DFT results

| Formula | Symmetry | Method | Remark | E_f [eV/atom] |
|---|---|---|---|---|
| Hf6C | P-31m | r2SCAN | - | -0.30 |
| Al7P2Bi3Sb2 | Cm | LDA | doubtful: it includes the strain energy of another functional's geometry | -0.14 |
| Sc2Rh4PbAl | P4/mmm | PBEsol | - | -0.84 |
| ZnAlNO | Pmc21 | HSE06 | - | -1.61 |